tetragonal Pd2Hg5 in P4/mbm | r2SCAN meta-GGA | resistivity times mean free path along worst axis 14.8 ×10⁻¹⁶ Ω m²
Ba8IrAu2 in C2/m | r2SCAN meta-GGA | resistivity times mean free path along worst axis 57.9 ×10⁻¹⁶ Ω m²
Ti2Ge in Pnma | r2SCAN meta-GGA | resistivity times mean free path along worst axis 62.3 ×10⁻¹⁶ Ω m²
tetragonal V3MoMn2 in P4/mmm | r2SCAN meta-GGA | resistivity times mean free path along worst axis 83.9 ×10⁻¹⁶ Ω m²
orthorhombic BaCu3Zn2 in Cmcm | r2SCAN meta-GGA | resistivity times mean free path along worst axis 26.3 ×10⁻¹⁶ Ω m²
LiIr5Be6 in Immm | r2SCAN meta-GGA | resistivity times mean free path along worst axis 14.3 ×10⁻¹⁶ Ω m²
hexagonal HfBeSi in P63/mmc | r2SCAN meta-GGA | resistivity times mean free path along worst axis 41.5 ×10⁻¹⁶ Ω m²
rhombohedral Pd3Se8 in R-3 | r2SCAN meta-GGA | resistivity times mean free path along worst axis 24.9 ×10⁻¹⁶ Ω m²
orthorhombic La6AgIn5 in Cmmm | r2SCAN meta-GGA | resistivity times mean free path along worst axis 38.6 ×10⁻¹⁶ Ω m²
orthorhombic Ag2NiPO4 in Pmn21 | r2SCAN+U | resistivity times mean free path along worst axis 843 ×10⁻¹⁶ Ω m²
monoclinic Rh4GeSb3 in Pm | r2SCAN meta-GGA | resistivity times mean free path along worst axis 31.4 ×10⁻¹⁶ Ω m²
orthorhombic PtAu5 in Cmmm | r2SCAN meta-GGA | resistivity times mean free path along worst axis 11.2 ×10⁻¹⁶ Ω m²